{"formula": "Nb5Ge3C", "sg": "P6_3/mcm, no. 193", "case": "(21-30) surface", "xc": "r2SCAN+rVV10", "vacuum work function [eV]": 4.6}
{"formula": "sodium platinum gold oxide (NaPt2Au3O6)", "sg": "C2/m, no. 12", "case": "(100) surface", "xc": "DFT (r2SCAN)", "vacuum work function [eV]": 5.3}
{"formula": "LuAc2AlO6", "sg": "R-3", "xc": "hybrid DFT (HSE06)", "calculated band gap Eg [eV]": 6.0}
{"formula": "scandium vanadium oxide (Sc2VO5)", "sg": "Cmcm, no. 63", "xc": "hybrid DFT (HSE06)", "calculated lowest direct bandgap [eV]": 2.72, "mass density [g/cm3]": 3.76, "formation energy with respect to competing phases [meV atom⁻¹]": 33}
{"formula": "AgCuTa2O6", "sg": "C2/m", "case": "(111) surface", "xc": "DFT (r2SCAN)", "surface formation energy [J m-2]": 0.6}
{"formula": "ordered In0.5Al0.5Sb", "sg": "P-4m2, no. 115", "xc": "r2SCAN+rVV10", "net magnetic moment μ [μB/atom]": 0.0}
{"formula": "NdTaO4", "sg": "I-4", "xc": "r2SCAN, with faces that a learned potential relaxed and DFT didn't", "nanoparticle formation energy ΔEf at a size of 5 nm, using slab models relaxed only with a machine-learned interatomic potential [eV per atom]": -3.296}
{"formula": "titanium copper germanide (TiCuGe)", "sg": "I4/mmm, no. 139", "xc": "DFT (r2SCAN)", "B0 [GPa]": 146}
{"formula": "TlTaF6", "sg": "Ia-3", "xc": "DFT (r2SCAN)", "shear modulus [GPa]": 5, "Young's modulus [GPa]": 14}
{"formula": "copper selenophosphate (Cu3PSe4)", "sg": "Pmn2_1, no. 31", "case": "H interstitial", "xc": "the study of a defect (r2SCAN, against HSE06's band edges)", "formation energy of the defect with the Fermi level at mid-gap, under growth conditions that favour it [eV]": 1.79}
{"formula": "cinnabar HgTe", "sg": "P3121", "case": "start: HSE06", "xc": "G0W0 from HSE06", "smallest direct quasiparticle gap from G0W0 on top of HSE06 [eV]": 1.32, "smallest vertical gap relative to the band gap Eg, both from HSE06-based G₀W₀ [eV]": 0.25, "observed": "HgTe (zincblende, F-43m): band gap = 0.0 eV (298 K, zero-gap, direct)"}
{"formula": "LaZn2Ga4", "sg": "P-4m2", "case": "(110) surface", "xc": "DFT-PBEsol", "vacuum work function [eV]": 3.6}
{"formula": "gold(I) iodide (AuI)", "sg": "Cmcm, no. 63", "case": "(201) surface", "xc": "r2SCAN+rVV10", "remark": "perhaps lowered by a distortion", "surface formation energy [J m-2]": 0.1}
{"formula": "L12 Ni3Cu", "xc": "DFT (r2SCAN)", "B0 [GPa]": 206}
{"formula": "Sr2CaB2N4", "sg": "R-3m", "xc": "DFT (r2SCAN)", "ε∞ (r2SCAN)": 3.95}
{"formula": "manganese monogermanide (MnGe)", "sg": "P6_3/mmc, no. 194", "xc": "DFT (r2SCAN)", "mass density [g/cm3]": 6.50, "formation energy with respect to competing phases [meV atom⁻¹]": 30, "cohesive energy Ec [eV per atom]": 3.68, "electronic density of states at the Fermi level N(EF) [per eV per atom]": 0.27}